DFT results

Formula, Space group, Functional, Remark, Result
Ge₃Si₁₃, No. 1, r²SCAN, signs depend on the cell's orientation, linear EO (Pockels) coefficient r42 0.00 pm/V; linear EO (Pockels) coefficient r63 0.00 pm/V; linear EO (Pockels) coefficient r23 0.00 pm/V; linear EO (Pockels) coefficient r32 0.00 pm/V; linear EO (Pockels) coefficient r52 0.00 pm/V; linear EO (Pockels) coefficient r41 0.00 pm/V
VO₂F, No. 9, r²SCAN, signs depend on the cell's orientation, linear EO (Pockels) coefficient r33 79.2 pm/V; linear EO (Pockels) coefficient r31 -49.5 pm/V; linear EO (Pockels) coefficient r53 -26.0 pm/V; linear EO (Pockels) coefficient r51 25.6 pm/V; linear EO (Pockels) coefficient r23 19.4 pm/V; linear EO (Pockels) coefficient r42 10.8 pm/V